First-principles data

Crystal & Space group & Method & Result \\
\hline
LiZnAsO$_3$ & No. 2 & HSE06 & calculated band gap 4.57 eV \\
LaAs$_5$ (lanthanum arsenide) & No. 11 & r2SCAN & volume 24.4 Å³ per atom \\
RaBaPo$_2$ & No. 38 & r2SCAN & volume 45.6 Å³ per atom \\
KFeS2 & C2/c & PBE & energy of formation -0.63 eV per atom \\